At the PET-OMAD-S (machine-learned potential) level, monoclinic Pb7 Sn3 (C2/m) (ε_biax = -2% in the (001) plane) shows a softest optical mode frequency at q = 0 (negative if unstable) of 26.33 cm^-1. According to DFT-PBEsol, rhombohedral Al1 In1 Sb2 (R3m) (-0.8% uniaxial deformation along [11-20]) has a softest optical mode frequency at q = 0 (negative if unstable) of 28.15 cm^-1. According to PET-OMAD-S (machine-learned potential), Al4PAsSb2 (Amm2) has a softest optical mode frequency at q = 0 (negative if unstable) of 51.99 cm^-1, a directionally averaged lattice thermal conductivity κL at 300 K of 27.67 W/(m K) and an isotopically pure lattice thermal conductivity κ_pure at 300 K, averaged over x, y and z of 28.14 W/(m K). At the DFT-PBEsol level, Ba2MgInZn2Ga4 (C222) (-1.5% biaxial strain in the (001) plane, other dimensions held) shows a softest optical mode frequency at q = 0 (negative if unstable) of 54.22 cm^-1.